Ti(0001) surface, no adsorbates or surface termination groups, reaction Ti(NMe2)4 → Ti(NMe2)3* + NMe2* (dissociative adsorption), 1.19 nm² surface cell by r2SCAN+rVV10 (remark: r2SCAN+rVV10's magnetism here may be an artefact; the saddle covers only a later part of the step) -> Ti-N distance at the transition state (a bond that the reaction breaks) 2.94 Å, lower bound on the transition state's imaginary frequency 53 cm-1